Q: What does r2SCAN meta-GGA give for Ti$_3$Nb$_3$Ge$_4$ (Amm2, #38)?
A: The E$_{form}$ is -0.7 eV per atom.